β-Si3N4, O-on-N substitution adjacent to a P-on-Si substitution, q = 0, point group Cs | HSE06 at r²SCAN's lattice | mean distance from O to 2 Si neighbours (for the defect's O) 1.637 Å
diamond cubic Si (Fd-3m, #227), substitutional O impurity, q = +1, C2v | HSE06 at r²SCAN's lattice | mean distance from O to 2 Si neighbours (for the defect's O, 64-site cell, one k-point) 1.710 Å
4H-SiC (P63mc), Si on C's site next to interstitial O, 4H polytype, charge 0, C1 symmetry | r2SCAN (remark: the structure changed as it relaxed) | mean distance from O to 2 Si neighbours (for the defect's O) 1.600 Å | bond length Si-O (the 2nd shortest at the defect) 1.616 Å | net spin moment 0 μB